Calculated properties

At the r2SCAN+rVV10 level, Be₇P₃ON₉ [Pmc2₁] shows a self-trapping energy EST of a hole of 0.18 eV and a position of the hole polaron level relative to the valence band edge of 1.13 eV.
At the r2SCAN+rVV10 level, Be₃BPON₄ [P2₁] shows a self-trapping energy EST of a hole of 0.20 eV and a position of the hole polaron level relative to the valence band edge of 1.08 eV.
According to r2SCAN+rVV10, B₂O₃ [I4/mcm] has a self-trapping energy EST of a hole of 0.59 eV and a position of the hole polaron level relative to the valence band edge of 1.35 eV.
According to r2SCAN, Zn4BeS5 [I-4m2] (remark: no self-trapped carrier was found) has a self-trapping energy EST of a hole of 0.00 eV.
At the r2SCAN level, Sr₃Ga₃Ge₂TaO₁₄ [P321] shows a self-trapping energy EST of a hole of 1.01 eV and a position of the hole polaron level relative to the valence band edge of 2.44 eV.
At the r2SCAN+rVV10 level, RbIn(CO3)(OH)2 [Cmcm] shows a self-trapping energy EST of a hole of 0.85 eV and a position of the hole polaron level relative to the valence band edge of 1.99 eV.
According to r2SCAN, YAl(BO₃)₂ [R3̄] has a self-trapping energy EST of a hole of 0.95 eV and a position of the hole polaron level relative to the valence band edge of 2.39 eV.
According to r2SCAN, Lu₂HfO₄Se [R3̄m] (remark: no self-trapped carrier was found) has a self-trapping energy EST of a hole of 0.00 eV.
According to r2SCAN, Hf₂GeSiO₈ [I4̄m2] has a self-trapping energy EST of a hole of 0.56 eV and a position of the hole polaron level relative to the valence band edge of 2.08 eV.
At the r2SCAN+rVV10 level, VO(AsO4) [P21/c] shows a self-trapping energy EST of a hole of 0.81 eV and a position of the hole polaron level relative to the valence band edge of 2.10 eV.
At the r2SCAN level, BaSi₄O₉ [Pbcm] shows a self-trapping energy EST of a hole of 1.30 eV, a position of the hole polaron level relative to the valence band edge of 2.90 eV and an energy level above the VBM of a hole self-trapped on O of 2.90 eV.
According to r2SCAN, K₂HfO₂(O₂) [C2/c] has a self-trapping energy EST of a hole of 1.56 eV, a position of the hole polaron level relative to the valence band edge of 3.25 eV and an energy level above the VBM of a hole self-trapped on O of 3.25 eV.
According to r2SCAN+rVV10, K2GeF6 [P-3m1] has a self-trapping energy EST of a hole of 1.65 eV, a position of the hole polaron level relative to the valence band edge of 4.07 eV and an energy barrier for small-polaron hopping of holes of 0.00 eV.
At the r2SCAN level, orthorhombic CaHfO₃ shows a self-trapping energy EST of a hole of 0.66 eV and a position of the hole polaron level relative to the valence band edge of 1.89 eV.
According to r2SCAN, schiavinatoite (NbBO₄) (remark: no self-trapped carrier was found) has a self-trapping energy EST of a hole of 0.00 eV.
According to r2SCAN+rVV10, Tl2Se2O7 [C2/c] has a self-trapping energy EST of a hole of 0.61 eV and a position of the hole polaron level relative to the valence band edge of 1.64 eV.
According to r2SCAN, 33R-SiC (remark: no self-trapped carrier was found) has a self-trapping energy EST of a hole of 0.00 eV.
According to r2SCAN, Bi₁₆Ge₂Si₁₀O₄₇(O₂) [P1] has a self-trapping energy EST of a hole of 1.50 eV and a position of the hole polaron level relative to the valence band edge of 3.03 eV.
At the r2SCAN level, NaSrTaSiO₆ [F4̄3m] shows a self-trapping energy EST of a hole of 0.32 eV and a position of the hole polaron level relative to the valence band edge of 1.14 eV.
According to r2SCAN, SrLaAlGeO₆ [F4̄3m] has a self-trapping energy EST of a hole of 0.29 eV and a position of the hole polaron level relative to the valence band edge of 0.96 eV.
At the r2SCAN level, NaHoO₂ [R3̄m] shows a self-trapping energy EST of a hole of 0.52 eV and a position of the hole polaron level relative to the valence band edge of 1.52 eV.
At the r2SCAN level, Cs3(SH)2(SeH) [P-1] shows a self-trapping energy EST of a hole of 0.83 eV and a position of the hole polaron level relative to the valence band edge of 2.46 eV.
At the r2SCAN level, SrLaAlO₄ [Cmcm] shows a self-trapping energy EST of a hole of 0.41 eV and a position of the hole polaron level relative to the valence band edge of 1.53 eV.
According to r2SCAN, β-Zn₃(PO₄)₂ has a self-trapping energy EST of a hole of 0.86 eV, a position of the hole polaron level relative to the valence band edge of 2.22 eV and an energy level above the VBM of a hole self-trapped on O of 2.22 eV.